Calculated properties

With HSE06, we obtain for the (010) surface of alpha-SnS in Pnma (8.0 Å film) a valence band maximum below the vacuum level of 5.5 eV. As measured, SnS (Pnma) has an ionisation energy of 4.71 eV (single crystal, 300 K, XPS).